Calculations on MnRhPdPt (space group Pmmm, no. 47) with r²SCAN yield a resistivity times mean free path along worst axis of 8.23 ×10⁻¹⁶ Ω m².
With r²SCAN, we obtain for Mn2Zn5 (space group C2/c, no. 15) a resistivity times mean free path along worst axis of 24.5 ×10⁻¹⁶ Ω m².
Calculations on Ag4Bi3GeTe8 (space group R-3m, no. 166) with r2SCAN+rVV10 yield a resistivity times mean free path along worst axis of 46.1 ×10⁻¹⁶ Ω m².
With r²SCAN, we obtain for Mn3Fe (space group Amm2, no. 38) a resistivity times mean free path along worst axis of 18.5 ×10⁻¹⁶ Ω m².
Calculations on Sc4As2TeSe (space group P2/m) with r²SCAN yield a resistivity times mean free path along worst axis of 27.9 ×10⁻¹⁶ Ω m².
Calculations on CaRhGa6 (space group P4/mmm) with r²SCAN yield a resistivity times mean free path along worst axis of 21.9 ×10⁻¹⁶ Ω m².
Calculations on Ag4In5 (space group C2/m, no. 12) with r²SCAN yield a resistivity times mean free path along worst axis of 15.3 ×10⁻¹⁶ Ω m².
Calculations on Cu6TaO8 (space group F222) with r2SCAN+U yield a resistivity times mean free path along worst axis of 750 ×10⁻¹⁶ Ω m² and a spin polarisation of current of -60 %.